Computed values

Calculations on the band of the Mo-O stretch of OH bonded to Mo (mixed with the torsion of OH bonded to Mo; 2 modes per cell) at the reacting site after the step O-MoOCl3* + H2O → O-MoOCl2(OH)* + HCl (earlier: MoOCl4 binds at O-H and loses Cl as HCl) on α-cristobalite SiO2(101) with 4.9 single silanols per nm² (1.6 nm² cell) with r²SCAN+rVV10 (remark: the product may have lower forms) yield an average interatomic distance in the bonds that stretch of 1.826 Å and a longitudinal interatomic force constant (Cartesian IFC) of the bond of 24.6 eV/Å².